Calculated properties

| Formula | Space group | System | Functional | Remark | Result |
|---|---|---|---|---|---|
| β-NbPt3 | - | 10 GPa | DFT-r2SCAN | - | density of states within about 0.4 eV of the Fermi level 0.460 states/eV per atom |
| Co3CuIn2 | P3m1 | - | BEEF-vdW | - | density of states within about 0.2 eV of the Fermi level 1.027 states/eV per atom; spin polarisation near the Fermi level -65.28 %; largest spin moment on one atom 1.624 μB |
| C2WZr2 | P4/mbm | - | LDA+SOC | - | computed band gap 0.00 eV |
| AlIn3N5Y | Imm2 | in the unit cell of ScIn3AlN5 | DFT-r2SCAN | - | electron effective mass 0.15 m_e |
| Ti2Pd3Au4 | C2/m | - | DFT-r2SCAN | - | volume 16.0 Å³/atom |
| CdCl6MnNa2 | R3 | - | DD-r2SCANH | - | largest spin moment on one atom 4.606 μB |
| HgK2S4Sn | C2 | - | M08-HX | - | computed band gap 5.00 eV |
| Ag2CoS4Sn | I-4 | - | DFT-HSE06 | - | computed band gap 2.04 eV |
| ScZnGaO4 | R3m | +1.2% biaxial strain in the (0001) plane | DFT-PBEsol | - | computed smallest direct gap 2.393 eV |
| TaTi2 | Fd-3m | - | DFT-r2SCAN | - | elastic constant C44 4.16 GPa; largest spin moment on one atom 0.701 μB; Poisson's ratio (Hill average) 0.462 |
| WCu4 | I4/m | - | DFT-PBEsol | without LO-TO splitting | highest zone-center phonon 250 cm-1 |
| GaPt2Sc | P4/mmm | - | DFT (LDA) | - | formation energy -0.97 eV/atom |
| C2MoV2 | Cmc21 | - | MS-B86bl | doubtful: it includes the strain energy of another functional's geometry | formation energy -0.38 eV/atom |
| Bi2Se2SnTe2 | I-4m2 | - | PET-OMat-S (machine-learned potential) | - | volume 32.3 Å³/atom |
| Br2Cl2Rb2Zn | I4/mmm | - | DFT (LDA) | - | formation energy -1.82 eV/atom |
| Cu3ClI2 | Imm2 | - | DFT-PBEsol | - | density 5.575 g/cm³; mean distance to the nearest neighbour 2.408 Å; lattice constant a 4.096 Å; lattice constant b 12.28 Å; lattice constant c 5.683 Å |